Simulation summary

Crystal, Space group, Theory, Remark, Result
BeZnSi2As4, "I-4, #82", r²SCAN, doubtful, CBM effective mass 0.31 m_e
barium trisulfide, "Aea2, #41", r²SCAN+D3(BJ), -, average high-frequency dielectric constant 4.529; static refractive index n(0) averaged over directions 2.128